formula, symmetry, case, method, remark, result, measured
CdGeAsP, Cc, "(110) surface, ending in half a plane of As over Cd and P, from the bulk band edges", DFT (r2SCAN), -, conduction band minimum below the vacuum level 4.1 eV, -
orthoenstatite-type magnesium metagermanate, -, "H at an interstitial site (H_i), at the defect's most favorable μ limit", r2SCAN with HSE06 band edges, -, "formation energy (charge +1, Fermi level at VBM) -2.32 eV; formation energy (charge -1, Fermi level at VBM) 6.12 eV", -
barium hexafluoroarsenate (Ba(AsF6)2), P1, H at an interstitial site (H_i), DD-RSH-CAM, -, transition level (+/−) above E_v 8.77 eV; transition level (+/−) below E_c 4.30 eV, -
Zn4P6N12S, I-43m, "(211) slab, top layer half a plane of N, then N and 3 Zn, from the bulk band edges", DFT (r2SCAN), -, conduction band minimum below the vacuum level 2.4 eV, -
Y10In3Sn3, P-62m, "(10-10) surface, ending in 2 Y over 2 Y and InSn", DFT (r2SCAN), -, E_vac − E_F 2.9 eV, -
Sc1.3In0.7Ge2O7, C2/m, random-alloy phase, DFT (r2SCAN), "The cell didn't keep the structure that is given, since the atoms of one kind of site moved 0.09 Å together, so its values are those of a distorted form", formation energy from the elements -2.4 eV per atom, -
In2GeS4, C2/m, "(110) slab, top layer half a plane of Ge, then S", DFT (r2SCAN), -, mean in-plane tensile surface stress -0.1 N/m, -
InGaO3 II, -, "Ga antisite on the In site (Ga_In), at the defect's most favorable μ limit", r2SCAN with HSE06 band edges, -, "formation energy (charge 0, Fermi level at VBM) 0.34 eV", -
Ba2NiTeO6, R-3m, "(11-20) surface, ending in 2 O over Ba2NiTeO2, from the bulk band edges", r2SCAN+U, -, IP 6.4 eV, -
CaAgGe2O6, C2/c, "(010) slab, top layer 2 O, then Ag, from the bulk band edges", hybrid DFT (HSE06), -, IP 7.5 eV, -
Hf2Pd2InSb, I-42d, "(101) slab, top layer HfSb, then Pd, from the bulk band edges", DFT (r2SCAN), -, conduction band minimum below the vacuum level 3.7 eV, -
monoclinic zirconium(IV) oxide, P2_1/c, Si–Nb defect pair (Si_Zr–Nb_Zr), hybrid DFT (HSE06), some electrons of Si_Zr(-2) may be the host's own, pairing energy for (Nb_Zr-Si_Zr)³⁻ from Nb_Zr⁻ + Si_Zr²⁻ (energy released on pairing) -0.17 eV, -
In4GeSb2Te, I-42m, "Sb–Te antisite pair, charge: 0", r2SCAN+rVV10, -, formation energy of a close antisite pair 0.10 eV, -
indium gallium zinc oxide (InGaZnO4), P2/m, "H–Sn defect pair (H_i–Sn_In), alloy with ordered site occupancy", hybrid DFT (HSE06), -, pairing energy for (Sn_In-H_i)²⁺ from Sn_In⁺ + H_i⁺ (energy released on pairing) -0.41 eV, -
K2(OH)Br, P21/m, interstitial H, DD-RSH-CAM, -, transition level (+/−) above E_v 6.01 eV; transition level (+/−) below E_c 1.70 eV, -
hexagonal gallium mononitride, -, N–P defect pair (N_i–P_N), hybrid DFT (HSE06), P_N–N_i(+5) has rearranged away from the named sites; P_N–N_i(+5) may not be converged; the host may rearrange around P_N–N_i(+5), metastable transition level (5+/4+) above E_v 0.42 eV; metastable transition level (5+/4+) below E_c 2.78 eV, -
GeAsTe3, P-31m, "(0001) slab, top layer 3 Te, then Ge, from the bulk band edges", r2SCAN+rVV10, -, IP 4.8 eV, -
triclinic cupric tungstate, P-1, "(101) slab, top layer O, then O", DFT (r2SCAN), -, surface energy 0.6 J m⁻², -
W0.5Nb0.5, Im-3m, random-alloy phase, DFT (r2SCAN), -, average NN distance d(W–W) 2.77 angstrom; average W–Nb nearest-neighbor distance 2.80 angstrom; average NN distance d(Nb–Nb) 2.82 angstrom, -
SeO2, P212121, "(010) surface, ending in Se over O", r2SCAN+rVV10, -, surface energy 0.3 J m⁻², -
Hg2ZnTe3, Cc, Al-for-Zn substitution (Al_Zn), r2SCAN+rVV10 with HSE06 band edges, further charges may be stable, donor level (+/0) above E_v 0.66 eV; donor level (+/0) below E_c 0.00 eV, -
w-aluminium nitride, -, B–B defect pair (B_Al–B_Al), hybrid DFT (HSE06), -, donor level (+/0) above E_v 1.33 eV; donor level (+/0) below E_c 4.27 eV, -
ordered In1.75Ga0.25O3, C2/c, "N-for-O substitution (N_O), Wyck. 8f, x/a = 0.1, y/b = 0.13, z/c = 0.74", r2SCAN with HSE06 band edges, -, luminescence band width at 300 K for capture of a hole by the defect with charge -1 0.51 eV, -
Ca2MgO3, P-3m1, "(10-11) slab, top layer half a plane of O, then Ca, O and Mg", DFT (r2SCAN), -, filled surface-state level above E_v 0.23 eV; lowest empty surface level below the bottom of the conduction band 1.30 eV; mean in-plane tensile surface stress 1.0 N/m, -
pyrite-type magnesium ditelluride, -, "Sb-for-Te substitution (Sb_Te), at the defect's most favorable μ limit", r2SCAN+rVV10 with HSE06 band edges, further charges may be stable, "formation energy (charge 0, Fermi level at VBM) 1.73 eV; formation energy (charge -1, Fermi level at VBM) 2.15 eV", -
Mg2HgCdS4, I-42m, "Hg vacancy (V_Hg), at the defect's most favorable μ limit", r2SCAN with HSE06 band edges, further charges may be stable, midgap formation energy 2.25 eV, -
LuBi3O6, R-3, "(21-34) slab, top layer O, then O and Bi2O, from the bulk band edges", hybrid DFT (HSE06), -, IP 5.2 eV, -
Ca6Ag3Ge5, Cm, "(010) slab, top layer Ca6Ag3Ge5, then Ca6Ag3Ge5", DFT (r2SCAN), -, mean in-plane tensile surface stress 0.3 N/m, -
BaLa4Cu4FeO13, P4/m, -, r2SCAN+U, -, net magnetic moment μ 0.0 μB/atom, -
monoclinic zinc diarsenide, -, -, DFT (r2SCAN), -, calculated minimum direct band gap 0.52 eV, band gap = 0.92 eV
BaZnOS, Cmcm, "neutral Zn vacancy, Zn-rich", DFT (r2SCAN), -, energy of formation 4.2 eV, -
C2H10Ga2Ge4N2O12, P-1, "(1-20) slab, top layer 2 O, then 2 H, from the bulk band edges", hybrid DFT (HSE06), -, IP 8.5 eV, -